Cd2Nb2O7 (C2/m) by MACE-MPA-0 (machine-learned potential) => shear modulus (Hill average) 15.27 GPa, Young's modulus (Hill average) 42.73 GPa, Poisson's ratio (Hill average) 0.399, longitudinal speed of sound in a polycrystal 4.341 km/s, transverse speed of sound in a polycrystal 1.778 km/s, elastic Debye temperature 236.2 K
Ti2Pd3NiGe3 (Amm2) by SevenNet-l3i5 (machine-learned potential) => shear modulus (Hill average) 34.74 GPa, Young's modulus (Hill average) 96.71 GPa, Poisson's ratio (Hill average) 0.392, longitudinal speed of sound in a polycrystal 4.861 km/s, transverse speed of sound in a polycrystal 2.050 km/s, elastic Debye temperature 277.2 K
Ga5Al3P6As2 (Cm) by PET-OMat-S (machine-learned potential) => shear modulus (Hill average) 45.87 GPa, Young's modulus (Hill average) 114.0 GPa, Poisson's ratio (Hill average) 0.243, Vickers hardness (empirical estimate) 6.927 GPa, longitudinal speed of sound in a polycrystal 6.049 km/s, transverse speed of sound in a polycrystal 3.526 km/s
Rb5RhSeO2 (P4/mmm) by SevenNet-l3i5+D3(BJ) (machine-learned potential) => shear modulus (Hill average) 9.12 GPa, Young's modulus (Hill average) 24.22 GPa, elastic constant C11 41.36 GPa, elastic constant C12 7.65 GPa, elastic constant C13 13.39 GPa, elastic constant C33 66.33 GPa